Calculated properties

| Compound | Space group | Case | Functional | Remark | Result |
|---|---|---|---|---|---|
| reduced-density amorphous InGaZnO4 (ρ = 4.75 g cm⁻³) | - | In atom (bonded to 5 O; 3.04 Å from the defect) at an O vacancy (charge 0; the missing O was bonded to 3 In; nearest metals In at 1.9 Å, In at 2.0 Å, In at 3.0 Å, Zn at 3.3 Å and In at 3.6 Å) | r²SCAN | not checked against measurements; a learned potential made the glass; with the core hole its sign may differ | In 1s binding energy shift in the initial-state approximation, relative to the In mean in the pristine film 0.01 eV; In 1s BE shift (initial state only, same atom, defective minus pristine) -0.02 eV |
| gas-phase DEA channel GeF(NH2)3 + e⁻ → GeF(NH2)2 + NH2⁻ | - | - | B2GP-PLYP-D3(BJ)//ωB97X-D3(BJ) | not checked against measurements | 0 K thermochemical limit for the reaction 3.15 eV |
| gaseous SiCl2FSiF3 | - | - | ωB97X-D3(BJ) | - | μ_tot 0.72 D |
| amorphous SiO2 surface with 4.1 OH groups per square nanometer | - | reaction O-H* + SiH3Me → O-SiH2Me* + H2 (first ligand exchange), computational cell spanning 1.45 nm^2 | HSE06-D3(BJ)//r2SCAN+rVV10 | r2SCAN+rVV10 missed its lab check on barriers; one patch of a glass that a learned potential made | forward barrier from the adsorbed state 1.65 eV; ΔETS (vs. separated reactants) 1.06 eV; E(TS) − E(adsorbed products) 2.17 eV; effective barrier with desorption included (largest climb from any state to a later one along the reaction path) 1.65 eV |
| polar orthorhombic HfO2 (space group Pca2_1) with 6.25% of the cations replaced by Sc and 6.25% by Nb | - | zero stress, single Hf28Sc2Nb2O64 SQS, homogeneous polarization switching via the tetragonal phase | r²SCAN | not checked against measurements | ferroelectric switching barrier 75.8 meV per formula unit; energy of the switched state referenced to the as-built state, dopants staying on the same sites -0.5 meV per formula unit; half the switched polarization along c 52.6 μC/cm2 |
| reaction chain-C6* → CCCCC* + C* on Ni/Si-terminated NiSi(111) | - | chain-C6: a chain of bare carbon atoms | RPBE//rev-vdW-DF2 | not checked against measurements; the surface itself rearranges | reaction energy with each species adsorbed separately -0.11 eV |
| non-crystalline In-Ga oxide of metal composition In:Ga = 2:1 | - | O atom (bonded to 4 In; 3.06 Å from the defect) at interstitial H (charge -1; as a hydroxyl; nearest metals In at 2.4 Å, In at 2.6 Å, In at 2.7 Å, In at 2.8 Å and Ga at 3.1 Å) | LAK on r2SCAN geometries | such values missed their lab check; a learned potential made the glass; metals trap two of the electrons, and in HSE06 such forms are almost never as stable as charge +1 | ¹⁷O quadrupolar coupling constant C_Q -2.34 MHz |
| 4-formula-unit SrTiO3 perovskite supercell with 1 La substituted for Sr and 1 Al for Ti | - | lowest arrangement found, (111) film at -2% biaxial strain, space group P1, pseudocubic axes a ≤ b ≤ c | GGA-PBEsol | the same calculation in r2SCAN+rVV10 missed its lab check; for one orientation of the dopants; the cell is polar, so this may be a frozen ferroelectric's response; r2SCAN+rVV10 missed a lab check of how strain shifts anatase's soft mode; omits the quantum motion that keeps real SrTiO3 non-polar | polar soft-mode frequency ωSM along a 161 cm⁻¹; frequency of the b-polarised soft phonon 107 cm⁻¹; ω_soft (E ∥ c) 182 cm⁻¹; soft-mode fraction of the ionic dielectric constant along a 0.13; fraction of the b-axis ionic permittivity due to the soft mode 0.31; soft-mode dielectric strength normalised to the sum over all polar phonons (E ∥ c) 0.43 |
| surface-bound cyclo-CH(Si)CHCHCHCH on Si-terminated, (210)-oriented HfSi (unit cell with b < c < a) | - | - | rev-vdW-DF2 | - | nearest-neighbor distance from adsorbate Si to surface Si 2.44 Å; shortest interfacial Si–Hf bond, adsorbate Si to surface Hf 2.63 Å; shortest interfacial C–Hf bond, adsorbate C to surface Hf 2.64 Å; r(Si–C) within the adsorbate 2.01 Å; maximum C–C bond distance in the adsorbate 1.47 Å |
| Pb2ZrTiO6 | R3m | N on O's site, on the 9b site with 1 Zr + 1 Ti + 1 Pb neighbours at a mean 2.19 Å | r²SCAN | - | Bader charge on N for defect charge state q = +5 0.35 e; Bader charge on N for defect charge state q = +4 0.03 e; Bader charge on N for defect charge state q = -1 -1.57 e |
| (111) surface of TiN with a full oxygen overlayer where the next nitrogen layer would lie and hydrogen on every third oxygen atom | - | C atom (in C8H27MoN4; bonded to 3 H and N; one of 8 alike) of reacted Mo(NMe2)4 (turned into C8H27MoN4 (with H3 from the slab, on O)), coverage 1.08 × 10¹⁴ cm⁻² | r2SCAN ΔSCF on r2SCAN+rVV10 geometries | not checked against measurements; an idealized termination; other products may be lower | initial-state part of the C 1s shift (relative to C bonded to 3 H and N in gaseous Mo(NMe2)4, after adding the adsorbate-free surface's work function) 0.80 eV |
| monoclinic zirconium oxide | P21/c, monoclinic | (N_O–F_O) defect complex, lowest formation energy configuration for each q | HSEsol | the pair may not be bound; its two charges lie on unlike sites or axes; not checked against measurements | E(0/+3) - E_VBM 1.64 eV; pressure dependence of the (+3/0) level above EV, d(ET − EV)/dP 2 meV/GPa; d(EC − ET)/dp, +3/0 level 5 meV/GPa |